Simulation summary

Calculations on the O atom (of those within 4 Å) whose 1s level changes most at an O vacancy (charge +2) in amorphous In-Ga-Zn oxide (In:Ga:Zn = 2:1:2) with r2SCAN ΔSCF (remark: not checked against measurements; a learned potential made the glass; some sites include a lasting rearrangement of the glass) yield a 1-sigma scatter of the oxygen 1s core-electron binding energy shift (ΔCEBE) across 31 sites of 0.46 eV.

With LAK on r2SCAN geometries, we obtain for an In atom (bonded to 5 O and 1 H; to 6 O without the defect; 2.31 Å from the defect) at an O vacancy holding one H (charge +1; as H on metal; the missing O was bonded to 3 In and 1 Zn; nearest metals In at 2.0 Å, Zn at 2.3 Å, In at 2.4 Å, In at 2.5 Å and Zn at 2.8 Å) in amorphous In-Ga-Zn oxide (In:Ga:Zn = 2:1:3) (remark: such values missed their lab check, which had only other elements; a learned potential made the glass) a ¹¹⁵In quadrupolar coupling constant C_Q of 175 MHz.

Calculations on initially bare ZrN(100), after adsorbing 1.2 Cl per nm² (0.84 nm² cell) with r2SCAN+rVV10 yield an electronic work function of 3.46 eV and a modification-induced work function change, ΔΦ of 1.18 eV.

Calculations on C on O's site next to Ta on Hf's site in HfO2 [Pca21] (charge 0, spin 1/2, on the O site with 3 Hf at a mean 2.10 Å, about C1 symmetry, nucleus: O with 2 Hf at 2.05 to 2.16 Å and 1 Ta at 2.11 Å, 2.69 Å from the atom with the most spin) with r2SCAN on HSE06 geometries (remark: this charge is never the stable one; the electron may be partly the host's own) yield a nuclear quadrupole coupling constant of ¹⁷O of 2.12 MHz and a spin density integrated over the atom's Voronoi cell of 0.041 electrons.

Calculations on one Hf atom on free-standing monolayer GaSe with one Se vacancy in the upper face (where it lands from below) with r2SCAN+rVV10 yield a QTAIM charge of Hf of 1.21 e, a Hf magnetic moment (Hirshfeld) of 1.57 Bohr magnetons, a total spin moment M_tot of 2 Bohr magnetons and a r_min(Hf–Se) of 2.50 Å.

Calculations on a Zn atom (neighbours O at 1.93, 2.04, 2.13 and 2.45 Å; H at 1.68 Å; nearest metal Ga at 2.86 Å; 1.68 Å from the defect) at interstitial H (charge -1; as H on metal; nearest metals Zn at 1.7 Å, Ga at 1.8 Å, Zn at 3.1 Å, Zn at 3.2 Å and Ga at 3.2 Å) in amorphous GaZnO_x (Ga/Zn = 1/1) with r2SCAN ΔSCF (remark: not checked against measurements; a learned potential made the glass; usually not the lowest form at this charge; without the cell's charged background, about 0.2 eV higher per unit of positive charge) yield a ΔBE(Zn 2p) relative to the Zn mean in the defect-free film of -0.47 eV.

With PBEsol on r2SCAN geometries, we obtain for migration of the silicon interstitial in MoC [P-6m2, hexagonal] (remark: not checked against measurements) a migration barrier within the (001) plane of 1.70 eV, an upper bound on the migration barrier for three-dimensional diffusion of 5.15 eV and a solution energy at the highest saddle point, relative to bulk Si of 6.19 eV.

With PBEsol, we obtain for a 2-atom Mn cluster on bare RuAl(110) (lowest form found, unreacted with the surface) (remark: the same calculation in r2SCAN+rVV10 missed its lab check) an energy gain per atom on clustering of isolated adatoms (positive if clustering is favorable) of 0.06 eV, an energy cost of splitting off one atom as an isolated adatom of 0.12 eV and a binding energy per atom relative to free atoms (positive = bound) of 3.95 eV.

Calculations on an ordered monolayer of the carboxylic acid C7H6O2 (R-COOH → RCOO* + ½ H2, R = phenyl) on bare Cu(110) (4.46 molecules per nm², 2 per cell) with optB88-vdW on rev-vdW-DF2 geometries (remark: not checked against measurements; noisy by about 0.05 eV) yield a bare-substrate work function of 4.76 eV.

With rev-vdW-DF2, we obtain for an adlayer of NiCp on Al-terminated Ni2Al3(10-11) (1.93 nm² cell) a Φ at 3.6 adsorbates per nm² of 3.79 eV, a mean net charge per adsorbate from Bader analysis, coverage 3.6 per nm² of -1.64 e, a Φ at 4.7 adsorbates per nm² of 4.11 eV and a mean net charge per adsorbate from Bader analysis, coverage 4.7 per nm² of -1.55 e.

Calculations on inward diffusion of B at the Al/Rh-terminated RhAl(110) surface (1.3 B atoms/nm², from its most stable site up to 2.15 Å deep to that 2.15 to 4.3 Å deep) with r2SCAN+rVV10 + harmonic transition-state theory on rescaled rev-vdW-DF2 geometries and vibrations (remark: not checked against measurements) yield a decadic logarithm of the 200 °C rate coefficient in s⁻¹ of -14.2, a decadic logarithm of the 300 °C rate coefficient in s⁻¹ of -9.5 and a decadic logarithm of the 400 °C rate coefficient in s⁻¹ of -6.1.

Calculations on an O atom (bonded to 3 Zn at 1.86 to 1.89 Å) in a-InGaZnO (In:Ga:Zn = 1:3:6) (sample 7, generated by quenching, no defect introduced) with r2SCAN (remark: such values missed their lab check; a learned potential made the glass) yield a ¹⁷O NMR quadrupolar coupling parameter C_Q of 4.38 MHz and an asymmetry η_Q of the quadrupole coupling tensor of 0.09.

With PBEsol ΔSCF on HSE06 geometries, we obtain for an N atom (bonded to 1 H at 1.01 Å and 2 Si at 1.76 to 1.77 Å; 2.4 Å from the defect's centre; 1.2 Å into the amorphous Si3N4 from the interface) at an N vacancy (charge -1; 2.2 Å into the amorphous Si3N4 from the interface) in a stack of Si(111) with an overlayer of Si3N4 (remark: atoms' shifts narrowly missed their lab check; one small model of the interface) a N 1s binding energy shift relative to the average inside the defect-free amorphous Si3N4 of 0.03 eV, a N 1s ΔBE (initial-state part, ref. mean BE inside a-Si3N4 without the defect) of 0.34 eV and a core-hole screening part of the nitrogen 1s XPS peak shift from the mean position inside the defect-free amorphous Si3N4 layer of -0.31 eV.

Calculations on a regular Si–N bond in the interfacial region of Si2N2O on Si(001) (2.2 Å into the amorphous Si2N2O from interface 1, total charge 0, reaction: Si-N + H2 → Si-H + H-N) with r2SCAN+rVV10 (remark: one path at one site in one model; the top is that of the reactants' approach, before the bond breaks; not checked against measurements) yield an E_TS − E(site⁰) − E(H2, gas) of 1.49 eV.

With RPBE//rev-vdW-DF2, we obtain for HCO on CO/Ir(211) at a precoverage of 9.1 CO/nm² (periodic surface cell of 1.09 square nanometres) (remark: the same calculation in rev-vdW-DF2 missed its lab check on clean surfaces) a formation energy w.r.t. CH4(g) + H2O(g) + H2(g) of 2.54 eV and a ΔΔE_ads vs. clean surface (positive = weaker binding) of 1.36 eV.

Calculations on polar orthorhombic (Pca21) Hf0.5Zr0.5O2 with Sn on 6.25% of the cation sites ((001) film at +2% biaxial strain, one quasi-random Hf15Zr15Sn2O64 cell, uniform polarization reversal with the polar and spacer layers swapping roles) with HSE06 on r2SCAN+rVV10 geometries yield a calculated bandgap energy (at the transition state) of 5.6 eV.

Calculations on gaseous Zr(CF3)(OMe)3 (name: trimethoxo(trifluoromethyl)zirconium) with binary-encounter-Bethe (BEB) theory on G0W0 levels//ωB97X-D3(BJ) (remark: not checked against measurements) yield a σ_ion (total, electron impact, 100 eV) of 23.9 Å², a σ_ion (total, electron impact, 200 eV) of 20.3 Å², a σ_ion (total, electron impact, 500 eV) of 12.6 Å² and a σ_ion (total, electron impact, 1000 eV) of 7.81 Å².

Calculations on a freestanding 1.14-nm-thick (001)-oriented thin film of TaP [I4_1md, tetragonal] (asymmetric slab of 8 atomic layers, ordered O adlayer (9 atoms/nm²) on the Ta-terminated top surface) with r2SCAN (remark: not checked against measurements; for the clean film: magnetic here, unlike the bulk, perhaps spuriously) yield an adsorption energy per O atom relative to ½ O2 (negative = bound, no ZPE) of -4.69 eV.

Calculations on gaseous Ti(vinyl)(NMe2)3 (name: tris(dimethylamido)(vinyl)titanium) with binary-encounter-Bethe (BEB) theory on G0W0 levels//ωB97X-D3(BJ) (remark: not checked against measurements) yield a σ_ion (total, electron impact, 10 eV) of 1.09 Å², a σ_ion (total, electron impact, 12 eV) of 2.92 Å², a σ_ion (total, electron impact, 15 eV) of 6.55 Å², a σ_ion (total, electron impact, 20 eV) of 14.6 Å², a σ_ion (total, electron impact, 30 eV) of 25.9 Å² and a σ_ion (total, electron impact, 50 eV) of 34.8 Å².

Calculations on As substituting for Si at the Σ9 (221)[1-10] symmetric tilt grain boundary in diamond-cubic Si (substituting at Si site lying 0.7 Å from the boundary plane, total charge +1, one solute atom per 1.33 nm²) with r2SCAN (remark: not checked against measurements; no finite-size charge correction) yield an E_seg vs. substitutional solute in bulk Si (E_seg < 0: segregation favored) of -0.05 eV.

With optB86b-vdW, we obtain for a bilayer of GaSe-type In2SSe (S-In-In-Se from the bottom) on GaSe-type In2SSe (Se-In-In-S from the bottom) midway between AbbA BaaB and AbbA CbbC stacking (site letters run upward through the stack, cations lowercase and anions uppercase) (remark: not checked against measurements; sensitive to the choice of valence shells) a ΔE w.r.t. AbbA BaaB stacking of 20.34 meV per unit cell and an interlayer distance between facing atomic planes of 3.051 Å.

With RPBE on r2SCAN geometries, we obtain for a vanadium interstitial defect in Ni2Si [Pnma, orthorhombic] (remark: not checked against measurements; it pushes an atom of Ni off its site) a solution energy of V relative to bulk V of 3.07 eV.

Calculations on the reaction O-H* + SiMe(NMe2)3 → O-SiMe(NMe2)2* + HNMe2 (first ligand exchange) on a-SiO2 (4.1 OH/nm²) (computational cell spanning 1.45 nm^2) with HSE06-D3(BJ)//r2SCAN+rVV10 (remark: one patch of a glass that a learned potential made) yield a slab ε_LUMO referenced to the vacuum level (after the step, any evolved gas removed) of -1.26 eV.

Calculations on an O atom (bonded to 1 Ga and 3 Zn; 3.04 Å from the defect) at an O vacancy (charge 0; the missing O was bonded to 1 Ga and 3 Zn; nearest metals Ga at 1.4 Å, Zn at 1.7 Å, Zn at 2.0 Å, Zn at 2.3 Å and Zn at 3.4 Å) in amorphous GaZnO_x (Ga/Zn = 1/5) with r2SCAN (remark: not checked against measurements; a learned potential made the glass; with the core hole its sign may differ) yield an initial-state chemical shift of the O 1s binding energy from its mean in the defect-free film of -0.14 eV and an initial-state oxygen 1s core-electron binding energy minus that of the same atom without the defect of -0.02 eV.